Calculated properties

When a Ga-for-Al substitution adjacent to a native N interstitial in wurtzite aluminum nitride [No. 186] (lowest-energy configuration for each charge state) is calculated with HSE06 (remark: not checked against measurements), the algebraically smallest eigenvalue of Pij, the elastic dipole tensor, in the +3 charge state with EF at the valence-band edge (positive if the crystal expands) is 13.1 eV, the intermediate principal component of the defect elastic dipole in charge state +3, Fermi energy at the valence-band maximum, positive for a defect that expands the host is 13.9 eV and the largest eigenvalue of the defect force-dipole tensor at charge +3, with the Fermi level at the valence band edge (positive when the defect expands the lattice) is 36.4 eV.
We ran HSE06 ΔSCF on r2SCAN+rVV10 geometries on a C atom (bonded to H and 3 F) of intact adsorbed CHF3 on a-HfO2 (6.7 F/nm²) (surface coverage 0.84 nm⁻²) (remark: not checked against measurements; one small patch, and a learned potential made the glass; the surface is metastable, as it has a lower form; less sure, as electrons probably drifted into a level that the hole pulls down) and found that its C 1s BE relative to that of C coordinated to H and 3 F in CHF3 vapor is -0.48 eV.
When a Ga atom (neighbours O at 1.81, 1.83 and 1.83 Å; nearest metal Zn at 2.91 Å; 1.77 Å from the defect) with the most spin in its sphere at an O vacancy with one H 4.0 Å away (charge 0; as H on metal; the missing O was bonded to 2 In and 2 Zn; the metals nearest to the vacant site are Ga at 1.8 Å, In at 2.0 Å, Zn at 2.1 Å, Zn at 2.8 Å and Zn at 3.3 Å) in amorphous In-Ga-Zn-O (In:Ga:Zn = 1:1:2) is calculated with LAK on r2SCAN geometries (remark: a learned potential made the glass; this form is never the stable one in HSE06), the s-projected atomic spin population (PAW sphere) is 0.043 electrons, the p-electron spin moment of the atom within its PAW sphere is 0.073 electrons and the spin-up minus spin-down d occupation in the atom's PAW sphere is 0.015 electrons.
We ran r2SCAN ΔSCF on an Al-for-B substitution adjacent to an O-for-N substitution in h-boron nitride [No. 194] (at the measured lattice, charge +1, atom: O with 2 B at 1.45 Å and 1 Al at 1.79 Å, part of the defect) (remark: such values missed their lab check) and found that its O 1s core-level binding energy shift relative to substitutional O on the N site in charge state +1 is -1.03 eV, its initial-state term of ΔEB(O 1s) (reference: O on the N site, defect charge +1) is -1.20 eV and its final-state contribution to the O 1s core-level shift relative to O on the N site in charge state +1 is 0.17 eV.
When an O atom (bonded to 2 In and 1 Ga; 2.47 Å from the defect) at an O vacancy (charge 0; the missing O was bonded to 3 In and 1 Ga; nearest metals In at 1.7 Å, Ga at 2.1 Å, In at 2.3 Å, In at 2.4 Å and Ga at 3.0 Å) in amorphous In-Ga oxide (In:Ga = 1:2) is calculated with LAK on r2SCAN geometries (remark: such values missed their lab check; a learned potential made the glass), the ¹⁷O quadrupole coupling constant (C_Q) is 6.05 MHz.
When an O atom (bonded to 3 Ga; 3.31 Å from the defect) at an O vacancy holding one H (charge -1; as H on metal; the missing O was bonded to 1 In, 1 Ga and 1 Zn; nearest metals Ga at 1.5 Å, In at 1.8 Å, Zn at 2.3 Å, In at 3.4 Å and Ga at 3.6 Å) in amorphous In-Ga-Zn oxide (In:Ga:Zn = 1:4:1) is calculated with r2SCAN (remark: such values missed their lab check; a learned potential made the glass; metals trap two of the electrons, and in HSE06 such forms are almost never as stable as charge +1), the ¹⁷O quadrupole coupling constant (C_Q) is 4.41 MHz and the asymmetry parameter of the nuclear quadrupole interaction is 0.40.
We ran r2SCAN+rVV10 on the reaction In-O + CH3OH → In-OCH3 + H-O of one molecule with one In-O bond in glassy In2O3 (at one 2.24 Å bond picked for a low transition state, with the attacked In bonded to 5 O, and the leaving O to 4 In at angles of 97°, 101° and 135° to the bond, before the molecule comes) (remark: a learned potential made the glass) and found that its Bader charge on the attacked In atom is 1.89 e and its net atomic charge of the leaving O from Bader analysis is -1.28 e.
We ran B3LYP-D4/C-PCM on the first transition state in the aqueous cleavage of the Si-H bond of Si(SiH3)3-H (a cluster model of silicon) by OH⁻ (2 further explicit waters, etchant at 1 mol/L, associative path; at this point: Si-O forms) and found that its internuclear distance of the scissile Si–H bond to the leaving group is 1.548 Å, its magnitude of the imaginary wavenumber is 101 cm-1, its forming Si–O bond distance is 2.232 Å and its angle between the forming bond and the leaving-group bond is 179 °.
We ran HSE06-D3(BJ)//r2SCAN+rVV10 with a CCSD(T) cluster correction on the etch step (*N)SiF3 + HF(g) + H2O(g) → *NH + H2O(g) + SiF4(g) (HF breaking the last Si-N back bond, with H2O as the proton's relay; once the site has reacted with 2 HF) on β-Si3N4(0001) with 6.0 OH and 6.0 NH per nm² (1.50 nm² cell) (remark: r2SCAN+rVV10 missed its lab check on barriers; the adsorbed state has already changed a bond; the reference surface relaxed to a lower form; the surface is metastable, as it has a lower form) and found that its reaction barrier measured from the adsorbed initial state is 1.67 eV.
When single Cd atom on freestanding GaS monolayer with one S vacancy in the top S layer (adsorption from the upper side, relaxed) is calculated with r2SCAN+rVV10, the atoms-in-molecules (AIM) charge on Cd is 0.04 e, the Hirshfeld moment on Cd is 0.00 Bohr magnetons, the net spin moment is 0.0 Bohr magnetons and the nearest-neighbor Cd–Ga distance is 3.81 Å.
When a single Nb atom adsorbed on Ti(0001) is calculated with transition-state theory on r2SCAN+rVV10 with PBEsol's prefactor (remark: this method missed its lab check on barriers; functionals disagree on its spin; only a scale, as the barrier is under 3 kT), the single-path hopping rate in the most favourable direction at 25 °C is 8e+11 s⁻¹, the single-path hopping rate in the most favourable direction at 100 °C is 1e+12 s⁻¹, the single-path hopping rate in the most favourable direction at 250 °C is 1.4e+12 s⁻¹ and the single-path hopping rate in the most favourable direction at 400 °C is 1.6e+12 s⁻¹.
We ran PBEsol on Mg,Nb-codoped polar orthorhombic ZrO2 (Pca2₁) with 6.25% Mg and 12.5% Nb on the cation sites (zero stress, single Zr26Nb4Mg2O64 SQS, single domain, axis 1 ∥ long axis, axis 3 ∥ P (fluorite reference)) (remark: not checked against measurements) and found that its e33 piezoelectric coefficient is -1.63 C/m², its e31 piezoelectric coefficient is -2.16 C/m², its e32 piezoelectric coefficient is -1.97 C/m², its e15 piezoelectric coefficient is -0.29 C/m² and its e24 piezoelectric coefficient is 0.83 C/m².
When an N vacancy near the interface of SiO2 on the polar faces of Al0.25Ga0.75N (3.9 Å into the Al0.25Ga0.75N from interface 1, the metal face, (0001), of Al0.25Ga0.75N against SiO2, at a site bonded to 2 Al + 2 Ga) is calculated with TASK (remark: one site in one model; one charge is only metastable; includes a wider rearrangement of the stack; the same calculation in HSE06 missed its lab check), the (+2/+1) charge transition level above the VBM of Al0.25Ga0.75N is -0.02 eV.
When interstitial Rh in amorphous GeSe (energetically preferred site of each cell, arithmetic mean over cells) is calculated with HSE06 on r2SCAN geometries (remark: not checked against measurements; a learned potential made the glass; charge or spin leaves the guest in some cells), the (0/-) level relative to the valence band maximum is 0.75 eV.
We ran HSE06 on a Si vacancy with added 4 H near the interface of pseudomorphic Si0.75Ge0.25 on Si(001) (at a depth of 3.4 Å in the Si from interface 1) (remark: one site in one model; a nearby site is lower; a lower state of another sort isn't counted; not checked against measurements) and found that its binding energy against dissociation into 4 free H atoms (positive = bound), with charge 0 conserved is 12.19 eV, its energy released on binding 4 free H atoms, EF = E_VBM of Si0.75Ge0.25 is 12.19 eV and its energy to remove 4 H atoms to the free-atom limit, Fermi level at the Si0.75Ge0.25 midgap is 12.19 eV.
We ran r2SCAN+rVV10 on the ligand transfer F* + SiBr4 → Br* + SiFBr3, which hands Br to a top Hf atom (originally bonded to 6 F) on HfF4 in the amorphous phase (surface unit cell of 1.39 nm²) (remark: one site of one small amorphous model) and found that its new bromine–hafnium bond length in the product is 2.46 Å.
We ran r2SCAN on beryllium-doped InAlP2 (P-4m2) containing 6.8×10²⁰ cm⁻³ of substitutional Be_In (6.25% of that sublattice) (ordered alloy, neutral dopants in a periodic supercell, undoped r2SCAN lattice parameters, without SOC) (remark: the same calculation in HSE06 missed its lab check) and found that its calculated Eg(doped) − Eg(undoped), taken between host-like band edges is 0.018 eV.
When Ge at the coincidence interface of Ru(0001) with bcc Ta(110) (one solute atom per 0.76 nm², matched at 6:5 surface cells, rotated by 19.5°, Ta strained by 0.2% and -1.8%) is calculated with PBEsol (remark: not checked against measurements; an idealized interface, with no sites tried inside the Ta), the solute segregation energy to the lowest-energy site from a substitutional site in bulk Ru (negative if bound) is -0.54 eV.
When a Si atom (bonded to 3 Si at 2.35 to 2.52 Å; 2.1 Å from the defect's centre; 8.6 Å into the Si from the interface) at a Si vacancy (charge 0; 7.6 Å into the Si from the interface) in a stack of 1.5% biaxially tensile-strained SiO2/Si(001) stack is calculated with PBEsol ΔSCF on HSE06 geometries (remark: atoms' shifts narrowly missed their lab check; one small model of the interface; the frozen core made Si's shifts 12% too large in test molecules), the XPS binding-energy shift of Si 2p from the same atom's defect-free value is 0.17 eV, the Si 2p chemical shift due to initial-state effects, relative to the same atom in the defect-free system is 0.53 eV and the final-state relaxation contribution to the Si 2p BE shift vs. the same atom with no defect is -0.36 eV.
We ran HSE06 on an As DB (backed by 2 Ga) near the Al2O3/GaAs(001) interface (As-terminated GaAs) (0.7 Å into the GaAs from interface 1, the upper As-terminated (001) face of GaAs against Al2O3, total charge 0, reaction: As-H → H in one of that atom's back bonds) (remark: one path at one site in one model; the bonds that change differ from those named; the products have a lower arrangement; not checked against measurements) and found that its reverse energy barrier is 0.08 eV and its ΔE_rxn is 1.61 eV.
When the etch step (*Ge)(*GeH)GeCl2 + Cl2(g) → (*GeH)GeCl3 + *GeCl (Cl2 breaking the Ge-Ge back bond; once the site has reacted with 1 HCl) on Ge(110), with one H on each top Ge atom (1.36 nm² cell) is calculated with ωB97M-V//r2SCAN+rVV10 (remark: not checked against measurements), the ΔE_rxn (separated reactants → product) is -3.61 eV.
We ran rev-vdW-DF2//r2SCAN+rVV10 on the reaction Zn(OiPr)* + F* + iPrOH(g) → Zn(OiPr)2* + HF(g) at a top Zn atom (originally bonded to 5 F) on ZnF2(110) (1.65 nm² cell) (remark: not checked against measurements; a state may be metastable) and found that its reaction energy ΔE for taking up the ligand is 0.45 eV.
We ran HSE06 on r2SCAN+rVV10 geometries on La,V-codoped polar orthorhombic HfO2 (Pca2₁) with 6.25% La and 6.25% V on the cation sites (zero stress, single Hf28La2V2O64 SQS, homogeneous polarization switching via the tetragonal phase) (remark: the tetragonal structure is distorted) and found that its calculated bandgap (at the transition state) is 3.59 eV.
We ran r2SCAN+rVV10 on the band of the symmetric C-H stretch of CH3 bonded to Al (one mode per cell) at the reacting site after the step AlMe3 → AlMe2* + Me* on Rh(111) (clean) (1.0 nm² supercell) (remark: such values missed their lab check in r2SCAN+rVV10; the product may have lower forms) and found that its ν̃_harm is 3007 cm-1, its anharmonic vibrational frequency in the Morse approximation is 2879 cm-1 and its vibrational wavenumber in the harmonic approximation with hydrogen exchanged for deuterium is 2157 cm-1.
When the reaction Si2Cl6* → SiCl2SiCl3* + Cl* on Si-terminated Mo5Si3(110) is calculated with harmonic transition-state theory on RPBE//rev-vdW-DF2 (remark: the reactant is unbound in this method, so this means little), the log10 of the rate constant of the forward reaction in s⁻¹ at 200 °C is 4.1, the log10 of the rate constant of the forward reaction in s⁻¹ at 300 °C is 5.5 and the log10 of the rate constant of the forward reaction in s⁻¹ at 400 °C is 6.4.
When OH-covered Si(111), one OH per surface Si, after OH→F exchange of 7.8 groups per nm² (surface unit cell of 1.15 nm²) is calculated with HSE06//r2SCAN+rVV10 (remark: r2SCAN+rVV10 missed its lab check on level shifts), the E_HOMO of the slab's top half (vs. vacuum level) is -7.07 eV and the LUMO level of the upper half of the slab relative to vacuum is -5.47 eV.
When Ba in place of Pb at the head-to-tail 90° domain wall on (101) in tetragonal PbTiO3 (charge 0, defect at (0, 0, 0) of the non-polar parent's cell, one defect per 89 Å² of wall) is calculated with r2SCAN+rVV10 (remark: not checked against measurements; a lower bound), the overall energy barrier for the domain wall to pass the defect, easier direction is 0.124 eV, the overall activation energy for the domain wall to cross the defect, harder direction is 0.124 eV and the energy barrier for moving the defect-free domain wall over the same wall area is 0.043 eV.
We ran r2SCAN+rVV10 on one Ar atom in glassy GeSe (remark: not checked against measurements; a learned potential made the glass; in some cells the top is approximate, as no saddle converged, or what the saddle joins is unconfirmed, or the barrier is only a lower bound for its path, or a lower path may be missing) and found that its overall permeation barrier along the optimal minimum-energy path (MEP) through the glass, referenced to the isolated gas species (5-cell median) is 1.53 eV, its ZPVE-corrected permeation energy barrier (top of the easiest percolation path through the glass, free gas taken as zero, median over 5 cells) is 1.56 eV, its median percolation barrier for diffusion through 5 glass cells, each measured from its deepest site is 1.53 eV and its diffusion activation barrier ED with zero-point vibrational energy (deepest well to the highest point on the easiest path through the amorphous matrix, median for 5 cells) is 1.52 eV.
When a C-for-Si substitution adjacent to a vacancy on the Ge sublattice in zinc-blende SiGe (ordered-alloy cell, N↑ − N↓ equivalent to 1 μB with defect charge -1 and 0 μB with defect charge -2) is calculated with HSE06 (remark: the same atoms are lower as another defect; such barriers missed their lab check, and real ones can be far lower), the classical activation energy for electron capture at charge -1, from the CC diagram is 0.03 eV, the Marcus barrier height for electron trapping at the defect with charge -1 is 0.01 eV and the Eb (Marcus), hole capture, q = -2 is 0.78 eV.
When a Zn atom (bonded to 4 O; 3.41 Å from the defect) at an O vacancy (charge +2; the missing O was bonded to 3 In and 1 Zn; nearest metals In at 2.1 Å, In at 2.4 Å, In at 2.7 Å, Zn at 2.8 Å and Zn at 3.4 Å) in amorphous In-Ga-Zn-O (In:Ga:Zn = 2:1:3) is calculated with r2SCAN (remark: such values missed their lab check; a learned potential made the glass; includes a lasting rearrangement of the glass), the ⁶⁷Zn quadrupolar coupling constant C_Q is -16.5 MHz and the asymmetry parameter of the nuclear quadrupole interaction is 0.36.
We ran HSE06 on r2SCAN geometries on an O atom (bonded to 1 In and 3 Zn; 3.99 Å from the defect) at an O vacancy with one H 3.4 Å away (charge -1; as H on metal; the missing O was bonded to 3 In and 1 Zn; the metals nearest to the vacant site are In at 1.7 Å, Zn at 2.0 Å, Zn at 2.2 Å, Zn at 2.7 Å and Zn at 3.0 Å) in a-In-Zn-O (cation ratio In:Zn = 1:3) (remark: such values missed their lab check; a learned potential made the glass; it may ionize in a larger cell; metals trap two of the electrons, and in HSE06 such forms are almost never as stable as charge +1; the sign means little, as η is near 1) and found that its ¹⁷O quadrupole coupling constant (C_Q) is -1.33 MHz.
We ran r2SCAN on P substituting for C at the Si core of a 90° Shockley partial in silicon carbide (SiC) [No. 216] (Burgers vector 1/6⟨112⟩, line along ⟨110⟩, glide plane (111), core structure: glide set, with the double-period reconstruction, one defect per 12.3 Å of line) (remark: this method missed its lab check in Si) and found that its defect–dislocation binding energy at EF = EV + 0.52 eV, positive for attraction is 1.60 eV and its defect–dislocation binding energy at EF = EV + 1.72 eV, positive for attraction is 1.60 eV.